Simulation summary

With r2SCAN+rVV10, we obtain for the reaction CH3(g) + H* → CH4(g) (abstraction by a radical) at a surface N adatom on H-covered AlN(0001)-2×2 with N adatoms (1.00 nm² cell) (remark: this method missed its lab check on barriers; a higher saddle may lie on the way; an electron probably moves on adsorption; the barrier may be largely the molecule's release from another site; the surface has already gained unpaired spins) a barrier height referenced to the adsorbed state of 1.16 eV.
With HSE06-D3(BJ)//r2SCAN+rVV10, we obtain for the reaction AsH2* → AsH* + H* (decomposition of an adsorbed fragment; the group's H moves to a surface P atom that is three or more bonds from its site) at two bonded surface atoms (In-AsH2 and P-H) on otherwise bare InP(110) (in-plane supercell area 1.47 nm²) (remark: r2SCAN+rVV10 missed its lab check on barriers) a reaction barrier of 1.23 eV and a ΔE‡_rev of 0.62 eV.
Calculations on the ligand transfer F* + SiCl3(CH3) → Cl* + SiFCl2(CH3), which hands Cl to the added Zr atom (originally bonded to 6 F) on β-ZrF4(100) with one ZrF4 adunit (1.54 nm² slab cell) with RPBE//r2SCAN+rVV10 (remark: r2SCAN+rVV10 missed its lab check on barriers) yield an E(TS) − E(adsorbed state) of 0.77 eV, a transition-state energy relative to the separated reactants of 1.05 eV, a reverse activation barrier relative to the adsorbed products of 0.82 eV and an overall energy barrier, desorption included (largest energy rise from any state to any later state) of 1.05 eV.
With HSE06-D3(BJ)//r2SCAN+rVV10, we obtain for the reaction SiH3CH3(g) + H* → SiH2CH3* + H2(g) (exchange with a surface group; the two bonds swap partners) at a surface Ge atom on H-covered Ge(001)-2×1 (2.56 nm² cell) (remark: not checked against measurements) a barrier height referenced to the adsorbed state of 2.29 eV, a transition-state energy relative to the separated reactants of 1.92 eV, an Ea,rev (from adsorbed products) of 2.42 eV and an overall activation energy, largest rise from any state to a later one, with desorption included of 2.29 eV.
Calculations on the etch step H2O2(g) → H2O (near the surface, with no covalent bond to it) + O (on the site's own Si and its neighbour Si), with the surface's Si-Si (the named bond) parted (the first reaction of H2O2 near the Si-Si chain bond of (*Si)(*SiH)Si(OH)2; once the site has reacted with 1 H2O) on (110)-oriented silicon in which every top surface atom carries one H atom (A_cell = 1.25 nm²) with HSE06-D3(BJ)//r2SCAN+rVV10 with a CCSD(T) cluster correction (remark: r2SCAN+rVV10 missed its lab check on barriers; another bond may react more easily) yield an E_act (adsorbed reactants → TS) of 1.06 eV, a transition-state energy relative to the separated reactants of 0.54 eV and a backward activation energy Ea,b of 6.29 eV.
Calculations on the reaction Ca-O + NH3 → Ca-NH2 + H-O of one molecule with one Ca-O bond in non-crystalline CaMgSi2O6 (reacting bond 2.31 Å long, chosen for low transition-state and product energies, attacked atom Ca bonded to 6 O, leaving atom O bonded to 1 Si and 2 Ca, angles 108° and 132° to the bond) with PBE0-D3(BJ) on r2SCAN+rVV10 geometries (remark: barely checked against measurements; a learned potential made the glass; other bonds change too; probably about 0.2 eV too low, to judge by coupled cluster on molecules; the search is unsure in glasses with a metal; includes the molecule's move from another atom, where it may react more easily; the attacked bond doesn't fully break) yield an E_act with respect to the molecule's most favorable state next to the bond of 1.08 eV.
Calculations on the reaction Ga(CH3)2* + H* → GaCH3* + CH4(g) (elimination from an adsorbed fragment; the group's CH3 leaves with the other site's H) at two bonded surface atoms (Ge-Ga(CH3)2 and Ge-H) on otherwise H-terminated Si(110) (A_cell = 1.25 nm²) with HSE06-D3(BJ)//r2SCAN+rVV10 (remark: not checked against measurements) yield an energy barrier of 1.91 eV and an activation barrier for the reverse reaction, starting from the adsorbed products of 1.33 eV.
Calculations on the etch step *AlF2 + HF(g) → *AlF2-F + H (on 1 O), where F is shared with Al (HF splitting its H-F bond; once the site has reacted with 2 HF) on clean α-Al2O3(1-102) surface (A_cell = 1.22 nm²) with r2SCAN+rVV10 (remark: not checked against measurements; a barrierless path may exist; a higher saddle may lie on the way; the saddle covers only a later part of the step) yield an Ea from the start of the path of 0.00 eV, a transition-state energy relative to the separated reactants of -1.95 eV and an overall energy barrier (largest rise from any state to a later one) of 0.00 eV.
With rev-vdW-DF2//r2SCAN+rVV10, we obtain for the reaction O-TaCl4* + H2O → O-TaCl3(OH)* + HCl (co-reactant's ligand exchange; following O-H* + TaCl5 → O-TaCl4* + HCl; the grafted Ta is bonded to two O of the surface; one surface proton has also moved) on hydroxylated hexagonal La2O3(0001) (10.0 OH nm⁻²) (in-plane supercell area 1.20 nm²) (remark: r2SCAN+rVV10 missed its lab check on barriers; a lower path may exist; the saddle may be that of another motion) a barrier height referenced to the adsorbed state of 0.69 eV, a transition-state energy relative to the separated reactants of 0.03 eV, a reverse barrier (from the adsorbed state) of 0.80 eV and an overall activation energy, largest rise from any state to a later one, with desorption included of 1.02 eV.
Calculations on the etch step (*O)Si(OH)3 + H2O(g) → *OH + Si(OH)4(g) (H2O breaking the last Si-O back bond; once the site has reacted with 2 H2O) on amorphous Si2N2O terminated with 1.7 NH2, 3.4 OH and 3.4 NH groups per nm² (Si center with Si-O distances of 1.62, 1.62, 1.63 and 1.63 Å before reaction, 1.62 Å bond cleaved, 1.18 nm² simulation cell) with rev-vdW-DF2//r2SCAN+rVV10 (remark: r2SCAN+rVV10 missed its lab check on barriers; its edge-sharing tetrahedra may be unusually reactive; one patch of a glass that a learned potential made; one site of one small amorphous model; the surface is metastable, as it has a lower form) yield an E_act (adsorbed reactants → TS) of 1.46 eV, a transition-state energy relative to the separated reactants of 0.93 eV and an Ea,rev (from adsorbed products) of 1.09 eV.
Calculations on the ligand transfer F* + BCl3 → Cl* + BFCl2, which hands Cl to a top Zr atom (originally bonded to 5 F and 3 O; already with 1 Cl in place of as many F) on F-covered monoclinic ZrO2(-111), 18.0 F atoms/nm² (1.33 nm² slab cell) with rev-vdW-DF2//r2SCAN+rVV10 (remark: r2SCAN+rVV10 missed its lab check on barriers; a lower path may exist; a surface atom is also pulled from its site; the starting surface has a lower form; the surface is metastable, as it has a lower form) yield an E(TS) − E(adsorbed state) of 0.79 eV, a transition-state energy relative to the separated reactants of 0.45 eV, a reverse activation barrier relative to the adsorbed products of 0.62 eV and an overall energy barrier, desorption included (largest energy rise from any state to any later state) of 0.79 eV.
With r2SCAN+rVV10, we obtain for the reaction Si-O + H2S → Si-SH + H-O of one molecule with one Si-O bond in amorphous Si36O75H6 cell representing SiO2 with one OH per six silicon atoms (at the bond site of the lowest-energy saddle point identified) (remark: barely checked against measurements; the glass is a bond-switching model; probably about 0.2 eV too low, to judge by coupled cluster on molecules) an E_act with respect to the molecule's most favorable state next to the bond of 1.38 eV.
With r2SCAN+rVV10, we obtain for the reaction Hf-O + H2 → Hf-H + H-O of one molecule with one Hf-O bond in amorphous La2Hf2O7 (at the bond with the lowest transition state found) (remark: barely checked against measurements; a learned potential made the glass; probably about 0.2 eV too low, to judge by coupled cluster on molecules; the search is unsure in glasses with a metal; the molecule may have easier ways to react) an E_act with respect to the molecule's most favorable state next to the bond of 0.11 eV.
With r2SCAN on r2SCAN+rVV10 geometries, we obtain for the reaction Si-O + H2 → Si-H + H-O of one molecule with one Si-O bond in non-crystalline Si4O5N2 (at the bond site of the lowest-energy saddle point identified) (remark: barely checked against measurements; a learned potential made the glass; probably about 0.2 eV too low, to judge by coupled cluster on molecules) an E_act with respect to the molecule's most favorable state next to the bond of 0.81 eV.
Calculations on the ligand transfer F* + TiCl4 → Cl* + TiFCl3, which hands Cl to a top Sc atom (originally bonded to 5 F) on fivefold-coordinated site on ScF3(100) (1.62 nm² slab cell) with r2SCAN+rVV10 (remark: this method missed its lab check on barriers; a higher saddle may lie on the way; a lower path may exist) yield an E(TS) − E(adsorbed state) of 0.79 eV, a transition-state energy relative to the separated reactants of -0.94 eV and a backward barrier from an intermediate of 0.03 eV.
Calculations on the ligand transfer O* + TiF4 → O-TiF3* + F*, which hands F to a top Sn atom (originally bonded to 5 O) on bare rutile SnO2(110) (1.29 nm² cell) with rev-vdW-DF2//r2SCAN+rVV10 (remark: not checked against measurements; a higher saddle may lie on the way; sensitive to the slab's thickness; the saddle may be that of another motion) yield an E(TS) − E(adsorbed state) of 0.26 eV, a transition-state energy relative to the separated reactants of -1.44 eV, an activation barrier in the reverse direction of 0.13 eV and an overall barrier (largest rise from any state to a later one) of 0.26 eV.
With RPBE//r2SCAN+rVV10, we obtain for the etch step (*N)Si(OH)3 + H2O(g) → *NH + Si(OH)4(g) (H2O breaking the last Si-N back bond; once the site has reacted with 2 H2O) on β-Si3N4(0001) with OH and NH coverages of 6.0 and 6.0 nm⁻² (A_cell = 1.50 nm²) (remark: r2SCAN+rVV10 missed its lab check on barriers; the reference surface relaxed to a lower form; the surface is metastable, as it has a lower form) an E_act (adsorbed reactants → TS) of 1.89 eV, a transition-state energy relative to the separated reactants of 1.70 eV and an Ea,rev (from adsorbed products) of 2.51 eV.
Calculations on the reaction AsH3(g) + CH3* → AsH2* + CH4(g) (exchange with a surface group; the molecule's H atom bonds to the surface group's C atom, and the rest of the molecule stays on the surface) at a surface In atom on otherwise bare InAs(110) (H adsorbed on a neighbouring As atom, 1.57 nm² slab cell) with HSE06-D3(BJ)//r2SCAN+rVV10 (remark: not checked against measurements) yield a barrier height referenced to the adsorbed state of 0.94 eV, a transition-state energy relative to the separated reactants of 0.12 eV and an Ea,rev (from adsorbed products) of 1.65 eV.
With r2SCAN+rVV10, we obtain for the reaction O-WCl4* + BEt3 → O-WEtCl3* + BEt2Cl (ligand swap with a co-reactant; following O-H* + WCl5 → O-WCl4* + HCl; the grafted W is bonded to one O and one OH of the surface) on SiO2(101) surface (α-cristobalite) bearing 4.9 OH/nm² as single silanols (in-plane supercell area 1.63 nm²) (remark: not checked against measurements; the reference surface relaxed to a lower form) a barrier height referenced to the adsorbed state of 1.02 eV, a transition-state energy relative to the separated reactants of 0.41 eV, an Ea,rev (from adsorbed products) of 0.59 eV and an overall activation energy, largest rise from any state to a later one, with desorption included of 1.02 eV.
With rev-vdW-DF2//r2SCAN+rVV10, we obtain for the reaction O-H* + Ta(NMe2)5 → O-Ta(NMe2)4* + HNMe2 (first ligand exchange) on monoclinic HfO2(-111), hydroxylated with 2.3 nm⁻² terminal OH, 2.3 nm⁻² bridging OH and 2.3 nm⁻² H2O (in-plane supercell area 1.31 nm²) (remark: r2SCAN+rVV10 missed its lab check on barriers) a barrier height referenced to the adsorbed state of 0.29 eV, a transition-state energy relative to the separated reactants of -0.43 eV and an Ea,rev (from adsorbed products) of 0.50 eV.
With rev-vdW-DF2 on r2SCAN+rVV10 geometries, we obtain for the reaction La-O + CH3OH → La-OCH3 + H-O of one molecule with one La-O bond in amorphous La2Si2O7 (at one 2.16 Å bond picked for a low transition state and for a low product, with the attacked La bonded to 6 O, and the leaving O to 3 La at angles of 127° and 138° to the bond) (remark: barely checked against measurements; a learned potential made the glass; other bonds change too; probably about 0.2 eV too low, to judge by coupled cluster on molecules; the search is unsure in glasses with a metal; the attacked bond doesn't fully break; the starting state may be no true minimum) an E_act with respect to the molecule's most favorable state next to the bond of 0.74 eV.
With HSE06-D3(BJ)//r2SCAN+rVV10, we obtain for the etch step *GaF + HF(g) → *GaF-F + H (on 1 O), where F is shared with Ga (HF splitting its H-F bond; once the site has reacted with 1 HF) on bare β-Ga2O3(010) (1.37 nm² cell) (remark: not checked against measurements; a barrierless path may exist; a higher saddle may lie on the way; a lower path may exist; a surface atom is also pulled from its site; the molecule first splits at other atoms; the saddle covers only a later part of the step; the surface is metastable, as it has a lower form) an Ea from the start of the path of 0.62 eV and a transition-state energy relative to the separated reactants of -0.93 eV.
Calculations on the reaction Si-Si + HBr → Si-Br + H-Si of one molecule with one Si-Si bond in hydrogenated amorphous silicon, with 10% H (modelled as H12Si108) (at one 2.33 Å bond picked for a low transition state, with the attacked Si bonded to 4 Si, and the leaving Si to 4 Si at angles of 89°, 111° and 134° to the bond) with r2SCAN on r2SCAN+rVV10 geometries (remark: barely checked against measurements; a learned potential made the glass; other bonds change too; probably about 0.2 eV too low, to judge by coupled cluster on molecules; the attacked bond doesn't fully break) yield an E_act with respect to the molecule's most favorable state next to the bond of 0.30 eV.
With r2SCAN on r2SCAN+rVV10 geometries, we obtain for the reaction Si-O + CH3OH → Si-OCH3 + H-O of one molecule with one Si-O bond in H-free a-SiO_xC_y with 9 at.% C (cell composition Si42C10O64) (at the bond site of the lowest-energy saddle point identified) (remark: barely checked against measurements; the glass is a bond-switching model; probably about 0.2 eV too low, to judge by coupled cluster on molecules; includes the molecule's move from another atom, where it may react more easily) an E_act with respect to the molecule's most favorable state next to the bond of 0.62 eV.
With r2SCAN+rVV10, we obtain for the reaction O-H* + WF6 → O-WF5* + HF (first ligand exchange) on bixbyite In2O3(111) with a bridging hydroxyl coverage of 3.4 OH/nm² (in-plane supercell area 1.78 nm²) (remark: this method missed its lab check on barriers; other bonds change too) a barrier height referenced to the adsorbed state of 0.93 eV, a transition-state energy relative to the separated reactants of -1.37 eV, an Ea,rev (from adsorbed products) of 0.71 eV and an overall activation energy, largest rise from any state to a later one, with desorption included of 1.26 eV.
Calculations on the etch step *RuF + *F → RuF2(g) (the Ru is an adatom, and takes F from the terrace) on RuAl(110) with 1.0 F per nm² on its terrace (1.00 nm² slab cell) with r2SCAN+rVV10 (remark: not checked against measurements; r2SCAN+rVV10's magnetism here may be an artefact) yield an activation energy Ea of 1.05 eV.
With RPBE//r2SCAN+rVV10, we obtain for the reaction Ga(CH3)3(g) → Ga(CH3)2* + CH3* (dissociative adsorption; Ga(CH3)2 goes to the N atom and CH3 to the Ga atom) at two bonded surface atoms (bare Ga and bare N) on clean GaN(10-10), with one Sc atom in the nearest like top site that isn't bonded to the site (1.32 nm² cell) (remark: r2SCAN+rVV10 missed its lab check on barriers) a barrier height referenced to the adsorbed state of 0.05 eV, a transition-state energy relative to the separated reactants of -0.52 eV and a ΔE‡_rev of 0.63 eV.
Calculations on the reaction Si-O + HCl → Si-Cl + H-O of one molecule with one Si-O bond in non-crystalline Al2SiO5 (for one 1.57 Å Si–O bond chosen for a low-energy transition state, attacked Si bonded to 4 O, leaving O bonded to 1 Si and 1 Al with a bond angle of 134°) with r2SCAN on r2SCAN+rVV10 geometries (remark: barely checked against measurements; a learned potential made the glass; other bonds change too; probably about 0.2 eV too low, to judge by coupled cluster on molecules; the search is unsure in glasses with a metal; the attacked bond doesn't fully break) yield an E_act with respect to the molecule's most favorable state next to the bond of 0.61 eV.
Calculations on the etch step *Zn + *SH + HBr(g) → *Zn-Br + H2S(g) (HBr turning SH into H2S; once the site has reacted with 1 HBr) on clean ZnS(110) in the B3 (zinc-blende) structure (1.22 nm² slab cell) with rev-vdW-DF2//r2SCAN+rVV10 (remark: not checked against measurements; a higher saddle may lie on the way; a lower path may exist; the barrier may be largely the molecule's release from another site; the saddle may be that of another motion) yield an E(TS) − E(adsorbed state) of 0.86 eV, a transition-state energy relative to the separated reactants of 0.29 eV, a reverse activation barrier relative to the adsorbed products of 1.42 eV and an overall energy barrier, desorption included (largest energy rise from any state to any later state) of 0.91 eV.
With HSE06-D3(BJ)//r2SCAN+rVV10, we obtain for the etch step *TiF + *O + HF(g) + HF(g) → *TiF-F + *O-H + HF(g) (HF splitting its H-F bond over TiF and O, with a second HF as the proton's relay) on fluorinated anatase TiO2(001), with 4.7 terminal F per nm² (1.28 nm² cell) (remark: not checked against measurements; a higher saddle may lie on the way; the saddle covers only a later part of the step) an E(TS) − E(adsorbed state) of 0.48 eV, a transition-state energy relative to the separated reactants of -0.62 eV and an overall energy barrier, desorption included (largest energy rise from any state to any later state) of 0.64 eV.
Calculations on the reaction SiH4(g) + H* → SiH3* + H2(g) (exchange with a surface group; the molecule's Si atom gives one of its own H atoms to the leaving group, and takes the surface's) at a surface Si atom on hydrogen-covered (11-20) surface of 4H-SiC (A_cell = 1.07 nm²) with r2SCAN+rVV10 (remark: not checked against measurements; the saddle covers only part of the step) yield an E_act (adsorbed reactants → TS) of 2.35 eV, a transition-state energy relative to the separated reactants of 2.16 eV, an activation barrier for the reverse reaction, starting from the adsorbed products of 1.99 eV and an overall activation energy (maximum energy increase from any state to any later state, including desorption) of 2.35 eV.
With PBE0-D3(BJ) on r2SCAN+rVV10 geometries, we obtain for the reaction Hf-O + H2S → Hf-SH + H-O of one molecule with one Hf-O bond in non-crystalline HfSiO4 (for one representative 2.02 Å Hf–O bond, attacked Hf coordinated by 6 O, leaving O by 3 Hf, at 113° and 147° to the breaking bond) (remark: barely checked against measurements; a learned potential made the glass; other bonds change too; probably about 0.2 eV too low, to judge by coupled cluster on molecules; the search is unsure in glasses with a metal; includes the molecule's move from another atom, where it may react more easily; the attacked bond doesn't fully break) an E_act with respect to the molecule's most favorable state next to the bond of 0.86 eV.